1. TS1 for Sc-O cleavage of Sc(OH)2(H2O)-OSc(OH)2(H2O) (Sc2O3 cluster model) by aqueous F⁻, 3 further explicit waters, etchant at 1 mol/L, a path on which the metal first binds the new group; at this point: Sc-F forms: ωB97M-V/SMD//B3LYP-D4 Sc-F Wiberg bond order (forming bond) 0.11